Computed values

low-density a-InGaZnO4 (ρ = 5.53 g/cm³), Zn atom (neighbours O at 1.91, 2.02, 2.06, 2.19 and 2.41 Å; nearest metal Ga at 2.79 Å), quenched sample no. 1, free of defects by r²SCAN (remark: not checked against measurements; a learned potential made the glass) → initial-state Zn 1s core-level binding energy shift relative to the Zn average in the defect-free film 0.11 eV
a-In–Ga–Zn–O with cation ratio In:Ga:Zn = 4:2:3, Zn atom (neighbours O at 1.92, 2.01, 2.05, 2.12 and 2.32 Å; nearest metal Zn at 3.03 Å; 2.64 Å from the defect) at interstitial H (charge +1; as a hydroxyl; nearest metals Zn at 2.3 Å, Zn at 2.6 Å, Zn at 2.7 Å, In at 2.8 Å and In at 2.8 Å) by r²SCAN (remark: not checked against measurements; a learned potential made the glass; without the cell's charged background, about 0.2 eV higher per unit of positive charge; with the core hole its sign may differ) → initial-state Zn 1s core-level binding energy shift relative to the Zn average in the defect-free film -0.01 eV, initial-state Zn 1s core-level shift (CLS) from the same atom's binding energy in the pristine structure 0.48 eV
a-In–Ga–Zn–O with cation ratio In:Ga:Zn = 1:1:2, Zn atom (bonded to 4 O; 2.92 Å from the defect) at interstitial H (charge -1; as H on metal; nearest metals In at 1.8 Å, In at 1.9 Å, Zn at 2.2 Å, Zn at 2.9 Å and Zn at 3.2 Å) by r²SCAN (remark: not checked against measurements; a learned potential made the glass; usually not the lowest form at this charge; includes a lasting rearrangement of the glass; without the cell's charged background, about 0.2 eV higher per unit of positive charge; with the core hole its sign may differ) → initial-state Zn 1s core-level binding energy shift relative to the Zn average in the defect-free film -0.22 eV, initial-state Zn 1s core-level shift (CLS) from the same atom's binding energy in the pristine structure -0.14 eV
a-In–Ga–Zn–O with cation ratio In:Ga:Zn = 1:3:2, Zn atom (bonded to 4 O; 3.58 Å from the defect) at an O vacancy (charge +2; the missing O was bonded to 2 In, 1 Ga and 1 Zn; nearest metals In at 2.1 Å, Ga at 2.2 Å, Zn at 2.5 Å, Zn at 3.6 Å and In at 3.6 Å) by r²SCAN (remark: not checked against measurements; a learned potential made the glass; without the cell's charged background, about 0.2 eV higher per unit of positive charge; with the core hole its sign may differ) → initial-state Zn 1s core-level binding energy shift relative to the Zn average in the defect-free film -0.07 eV, initial-state Zn 1s core-level shift (CLS) from the same atom's binding energy in the pristine structure -0.02 eV
non-crystalline In-Zn oxide of metal composition In:Zn = 1:5, Zn atom (bonded to 4 O; 2.41 Å from the defect) at interstitial H (charge -1; as H on metal; nearest metals Zn at 1.6 Å, Zn at 1.7 Å, Zn at 2.4 Å, Zn at 2.6 Å and Zn at 3.1 Å) by r²SCAN (remark: not checked against measurements; a learned potential made the glass; usually not the lowest form at this charge; without the cell's charged background, about 0.2 eV higher per unit of positive charge; with the core hole its sign may differ) → initial-state Zn 1s core-level binding energy shift relative to the Zn average in the defect-free film 0.24 eV, initial-state Zn 1s core-level shift (CLS) from the same atom's binding energy in the pristine structure 0.38 eV
amorphous In-Ga-Zn oxide (In:Ga:Zn = 5:1:3), Zn atom (bonded to 4 O; 3.93 Å from the defect) at an O vacancy (charge +2; the missing O was bonded to 2 In, 1 Ga and 1 Zn; nearest metals In at 2.3 Å, In at 2.3 Å, Zn at 2.5 Å, Ga at 2.9 Å and In at 3.3 Å) by r²SCAN (remark: not checked against measurements; a learned potential made the glass; the structure isn't a minimum in HSE06; includes a lasting rearrangement of the glass; without the cell's charged background, about 0.2 eV higher per unit of positive charge; with the core hole its sign may differ) → initial-state Zn 1s core-level binding energy shift relative to the Zn average in the defect-free film -0.16 eV, initial-state Zn 1s core-level shift (CLS) from the same atom's binding energy in the pristine structure -0.16 eV
amorphous In-Zn oxide (In:Zn = 1:3), Zn atom (bonded to 4 O; 2.82 Å from the defect) at an O vacancy holding two H (charge +2; as one H on metal and a hydroxyl; the missing O was bonded to 2 In and 2 Zn; nearest metals Zn at 1.8 Å, Zn at 2.3 Å, In at 2.5 Å, In at 2.6 Å and Zn at 2.8 Å) by r²SCAN (remark: not checked against measurements; a learned potential made the glass; without the cell's charged background, about 0.2 eV higher per unit of positive charge; with the core hole its sign may differ) → initial-state Zn 1s core-level binding energy shift relative to the Zn average in the defect-free film 0.17 eV, initial-state Zn 1s core-level shift (CLS) from the same atom's binding energy in the pristine structure 0.12 eV
a-In–Ga–Zn–O with cation ratio In:Ga:Zn = 1:1:4, Zn atom (bonded to 4 O and 1 H; to 4 O without the defect; 1.73 Å from the defect) at interstitial H (charge -1; as H on metal; nearest metals Zn at 1.6 Å, Zn at 1.7 Å, Zn at 2.9 Å, Ga at 3.2 Å and In at 3.5 Å) by r²SCAN (remark: not checked against measurements; a learned potential made the glass; usually not the lowest form at this charge; includes a lasting rearrangement of the glass; without the cell's charged background, about 0.2 eV higher per unit of positive charge; with the core hole its sign may differ) → initial-state Zn 1s core-level binding energy shift relative to the Zn average in the defect-free film 0.21 eV, initial-state Zn 1s core-level shift (CLS) from the same atom's binding energy in the pristine structure -0.09 eV